| Formula | System | Method | Remark | Result |
|---|---|---|---|---|
| clean (100) surface of TiN | reaction [C6H5O3P]H* + MoCl5 → [C6H5O3P]MoCl4* + HCl at a full inhibitor layer of phenylphosphonic acid (bound by PhPO3H2 → PC6H6O3* + ½ H2; 4.5 per nm²), less one molecule per cell,, 1.78 nm² periodic slab model | rev-vdW-DF2//r2SCAN+rVV10 | not checked against measurements | reaction energy (from the separated reactants to the adsorbed products) 0.63 eV; reaction energy (from the separated reactants to the separated products) 0.43 eV |
| model native oxide of Mo: a-MoO3, 4.1 OH nm⁻² | bis(ethylcyclopentadienyl)ruthenium adsorbed on a full inhibitor layer of bis(dimethylamino)dimethylsilane (bound by SiMe2(NMe2)2 + H* → SiC4H12N* + C2H7N; 2.0 per nm²), less one molecule per cell,, 1.46 nm² periodic slab model | transition-state theory on optB88-vdW//r2SCAN+rVV10 | not checked against measurements; one patch of a glass that a learned potential made; the adsorbed precursor is ionized, so this holds only at about one per cell; with estimated vibrations | Arrhenius activation energy of molecular desorption (250 °C) 1.19 eV; log10 of the rate constant of molecular desorption in s⁻¹ (150 °C) 4.0; log10 of the rate constant of molecular desorption in s⁻¹ (250 °C) 6.7; log10 of the rate constant of molecular desorption in s⁻¹ (350 °C) 8.6 |
| a-HfO2 with a surface OH coverage of 6.7 per nm² | reaction MoCl5 → MoCl4* + Cl* at a full inhibitor layer of acetylacetone (enol) (bound by Hacac + OH* → C5H7O2* + H2O; 3.3 per nm²), 10 Pa gas pressure, 1.19 nm² cell | transition-state theory on r2SCAN+rVV10 | not checked against measurements; an electron may have moved between the precursor and the surface; from a constrained structure, not a true saddle; one patch of a glass that a learned potential made; the adsorbed precursor is ionized, so this holds only at about one per cell; the top may be a constrained point on the way into the layer; the top of the way in, as none of the reaction's own was located; with estimated vibrations | log10 of the prefactor of the reaction from the adsorbed state in s⁻¹ (400 °C) 10.5; log10 of the rate constant of the reaction from the adsorbed state in s⁻¹ (400 °C) -4.9 |
| clean (110) facet of Mo | tricarbonyl(cycloheptatriene)molybdenum adsorbed on a full inhibitor layer of acetic acid (bound by AcOH → C2H3O* + O* + ½ H2; 3.9 per nm²), 1.54 nm² periodic slab model | r2SCAN+rVV10 | not checked against measurements | molecular adsorption energy (negative if bound) -0.83 eV |
| clean (110) facet of W | reaction Hf(NMe2)4 → Hf(NMe2)3* + NMe2* (Hf(NMe2)4 = tetrakis(dimethylamido)hafnium) at a full inhibitor layer of chlorotrimethylsilane (bound by SiMe3Cl → SiC3H9* + Cl*; 2.0 per nm²), 10 Pa gas pressure, 1.48 nm² cell | transition-state theory on rev-vdW-DF2//r2SCAN+rVV10 | not checked against measurements; a product has no bond to the surface, and might desorb; from a constrained structure, not a true saddle; the inhibitors move aside, over an unknown barrier; the product can fall back, so it assumes a further step that takes 1 s; the top may be a constrained point on the way into the layer; with estimated vibrations | log10 of the net rate per site in s⁻¹, ignoring competing reactions (150 °C) -9.4 |
| β-Si3N4(0001) with 6.0 OH and 6.0 NH per nm², carrying the product of O-H* + Ru(EtCp)(NC4H4) → O-Ru(EtCp)* + pyrrole | reaction Ru(EtCp)* + H2 → RuH(EtCp)* + H* (with that H on an atom that held the fragment), 10 Pa gas pressure, 1.50 nm² cell | transition-state theory on r2SCAN+rVV10 | not checked against measurements; the slab has a lower form | Arrhenius activation energy of the reaction from the adsorbed state (250 °C) 0.99 eV; log10 of the prefactor of the reaction from the adsorbed state in s⁻¹ (250 °C) 12.9; log10 of the rate constant of the reaction from the adsorbed state in s⁻¹ (250 °C) 3.4; log10 of the reverse rate constant in s⁻¹ (250 °C) 8.8; log10 of the forward rate per site in s⁻¹, ignoring the reverse reaction (250 °C) -1.6 |
| clean (111) facet of Pt | reaction Ru(tmm)(CO)3 → Ru(tmm)(CO)2* + CO* (Ru(tmm)(CO)3 = tricarbonyl(trimethylenemethane)ruthenium) at a full inhibitor layer of 3-hexyne (bound by hexyne → C6H9* + ½ H2; 3.0 per nm²), less one molecule per cell,, 10 Pa gas pressure, 1.67 nm² cell | transition-state theory on rev-vdW-DF2//r2SCAN+rVV10 | not checked against measurements; from a constrained structure, not a true saddle; the product can fall back, so it assumes a further step that takes 1 s; the top may be a constrained point on the way into the layer; with estimated vibrations | log10 of the net rate per site in s⁻¹, ignoring competing reactions (150 °C) -2.2; log10 of the net rate per site in s⁻¹, ignoring competing reactions (250 °C) -4.3; log10 of the net rate per site in s⁻¹, ignoring competing reactions (350 °C) -5.7 |
| Co native oxide surface model: wurtzite CoO(0001), 5.7 OH/nm², all bridging | reaction Ru(tmm)(CO)3 → Ru(tmm)(CO)2* + CO (Ru(tmm)(CO)3 = tricarbonyl(trimethylenemethane)ruthenium) at a full inhibitor layer of butanethiol (bound by BuSH + OH* → C4H9S* + H2O; 5.7 per nm²), 10 Pa gas pressure, 1.40 nm² cell | transition-state theory on r2SCAN+rVV10 | not checked against measurements; a structure isn't fully relaxed; from a constrained structure, not a true saddle; the final products' energy is unknown; with estimated vibrations | log10 of the net rate per site in s⁻¹, ignoring competing reactions (150 °C) -89.9; log10 of the net rate per site in s⁻¹, ignoring competing reactions (250 °C) -72.8; log10 of the net rate per site in s⁻¹, ignoring competing reactions (350 °C) -61.2 |
| clean (111) facet of Cu | reaction [C8H17O3P]H* + HfCp(NMe2)3 → [C8H17O3P]Hf(C5H5)(NMe2)2* + HNMe2 (HfCp(NMe2)3 = (cyclopentadienyl)tris(dimethylamido)hafnium) at a full inhibitor layer of octylphosphonic acid (bound by OctPO3H2 → PC8H18O3* + ½ H2; 5.4 per nm²), less one molecule per cell,, 10 Pa gas pressure, 1.48 nm² cell | transition-state theory on optB88-vdW//r2SCAN+rVV10 | not checked against measurements; a structure isn't fully relaxed; from a constrained structure, not a true saddle; the final products' energy is unknown; the reference layer relaxed to a lower form; the top may be a constrained point on the way into the layer; with estimated vibrations | log10 of the net rate per site in s⁻¹, ignoring competing reactions (150 °C) -42.6; log10 of the net rate per site in s⁻¹, ignoring competing reactions (250 °C) -35.0; log10 of the net rate per site in s⁻¹, ignoring competing reactions (350 °C) -29.8 |
| a-SiO2 with a surface OH coverage of 4.1 per nm² | reaction [C4H12NSi]* + CoCp(CO)2 → [C4H12NSi]Co(C5H5)(CO)* + CO (CoCp(CO)2 = dicarbonyl(cyclopentadienyl)cobalt) at a full inhibitor layer of bis(dimethylamino)dimethylsilane (bound by SiMe2(NMe2)2 + H* → SiC4H12N* + C2H7N; 2.1 per nm²), less one molecule per cell,, 1.45 nm² periodic slab model | ωB97M-V//r2SCAN+rVV10 | not checked against measurements; its electronic state is in doubt; one patch of a glass that a learned potential made; the reference layer relaxed to a lower form; the slab has a lower form | transition-state energy (relative to the separated reactants) 0.89 eV; activation barrier (from the adsorbed state) 1.61 eV |
| clean c-TaN(100), distorted | reaction MoO2Cl2 → MoO2Cl* + Cl* at a full inhibitor layer of aniline (bound by aniline → C6H6N* + ½ H2; 3.9 per nm²), less one molecule per cell,, 1.54 nm² periodic slab model | optB88-vdW//r2SCAN+rVV10 | not checked against measurements; its electronic state is in doubt; the ideal slab's distortion is peculiar to this cell | reaction energy (from the separated reactants to the adsorbed products) -6.13 eV |
| a-Al2O3 with a surface OH coverage of 7.2 per nm² | reaction O-[C4H11Si]* + MoO2Cl2 → O-MoOCl2(O[C4H11Si])* at a full inhibitor layer of butylsilane (bound by SiH3(nBu) + H* → SiC4H11* + H2; 2.7 per nm²), 10 Pa gas pressure, 1.11 nm² cell | transition-state theory on rev-vdW-DF2//r2SCAN+rVV10 | not checked against measurements; from a constrained structure, not a true saddle; one patch of a glass that a learned potential made; the product can fall back, so it assumes a further step that takes 1 s; the slab has a lower form; with estimated vibrations | log10 of the net rate per site in s⁻¹, ignoring competing reactions (250 °C) -5.1; log10 of the net rate per site in s⁻¹, ignoring competing reactions (400 °C) -7.2; log10 of the net rate per site in s⁻¹, ignoring competing reactions (550 °C) -8.4 |